Calculated properties

At the r²SCAN+rVV10 level, C4H12O3P2 (space group C2/c) shows a principal EFG component V_zz at the P site of 9.21 ×10²¹ V/m² and an EFG asymmetry parameter η at the P site of 0.06.

At the r²SCAN+U level, tetragonal CoO4Ru (space group I4_1md, tetragonal) shows a principal EFG component V_zz at the Co site of -2.21 ×10²¹ V/m², an EFG asymmetry parameter η at the Co site of 0.64, an abs(C_Q) for Co of 22.4 MHz, a highest ν_NQR(Co) of 4.60 MHz, a principal EFG component V_zz at the Ru site of 15.0 ×10²¹ V/m² and an EFG asymmetry parameter η at the Ru site of 0.91.

According to DFT (r2SCAN), rhombohedral Ag5Au12Ba2 (space group R-3m, rhombohedral) has a principal EFG component V_zz at the Ba site of 7.50 ×10²¹ V/m², an EFG asymmetry parameter η at the Ba site of 0.00, an abs(C_Q) for Ba of 42.8 MHz and a highest ν_NQR(Ba) of 21.4 MHz.

According to DFT (r2SCAN), rhombohedral F6Na2SbTl (space group R3, rhombohedral) has a principal EFG component V_zz at the Tl site of -0.47 ×10²¹ V/m², an EFG asymmetry parameter η at the Tl site of 0.00, a principal EFG component V_zz at the Sb site of -25.0 ×10²¹ V/m², an EFG asymmetry parameter η at the Sb site of 0.00, an abs(C_Q) for Sb of 328 MHz and a highest ν_NQR(Sb) of 98.4 MHz.

At the DFT (r2SCAN) level, cubic Ga3RhTi (space group Pm-3m, cubic) shows a principal EFG component V_zz at the Ti site of 5.94 ×10²¹ V/m², an EFG asymmetry parameter η at the Ti site of 0.00, an abs(C_Q) for Ti of 35.5 MHz, a highest ν_NQR(Ti) of 7.60 MHz, a principal EFG component V_zz at the Rh site of 2.94 ×10²¹ V/m² and an EFG asymmetry parameter η at the Rh site of 0.31.

According to r²SCAN+rVV10, tetragonal Ac5RbSe8 (space group I-4, tetragonal) has a principal EFG component V_zz at the Rb site of 1.61 ×10²¹ V/m², an EFG asymmetry parameter η at the Rb site of 0.00, an abs(C_Q) for Rb of 5.20 MHz and a highest ν_NQR(Rb) of 2.60 MHz.

According to r²SCAN+rVV10, Cs3Ge2S4 (space group C2/c) has a principal EFG component V_zz at the Ge site of -10.3 ×10²¹ V/m², an EFG asymmetry parameter η at the Ge site of 0.74, an abs(C_Q) for Ge of 48.9 MHz and a highest ν_NQR(Ge) of 7.77 MHz.

According to r²SCAN+rVV10, PbIn2Br6 (space group R3) has a principal EFG component V_zz at the Pb site of -4.30 ×10²¹ V/m² and an EFG asymmetry parameter η at the Pb site of 0.00.

At the DFT (r2SCAN) level, CaPd2Ge (space group Cmcm) shows a principal EFG component V_zz at the Ca site of 2.21 ×10²¹ V/m², an EFG asymmetry parameter η at the Ca site of 0.23, an abs(C_Q) for Ca of 2.18 MHz, a highest ν_NQR(Ca) of 0.464 MHz, a principal EFG component V_zz at the Pd site of -4.10 ×10²¹ V/m² and an EFG asymmetry parameter η at the Pd site of 0.06.

According to DFT (r2SCAN), monoclinic NbO4Y has a principal EFG component V_zz at the Y site of 2.82 ×10²¹ V/m², an EFG asymmetry parameter η at the Y site of 0.41, a principal EFG component V_zz at the Nb site of -10.0 ×10²¹ V/m², an EFG asymmetry parameter η at the Nb site of 0.48, an abs(C_Q) for Nb of 77.6 MHz and a highest ν_NQR(Nb) of 12.7 MHz.

At the DFT (r2SCAN) level, Ni5Rh4 (space group I4/mmm) shows a principal EFG component V_zz at the Rh site of 0.59 ×10²¹ V/m² and an EFG asymmetry parameter η at the Rh site of 0.05.

At the DFT (r2SCAN) level, hexagonal N2RaTh (space group P6_3/mmc, hexagonal) shows a principal EFG component V_zz at the N site of 1.35 ×10²¹ V/m², an EFG asymmetry parameter η at the N site of 0.00, an abs(C_Q) for N of 0.670 MHz and a highest ν_NQR(N) of 0.502 MHz.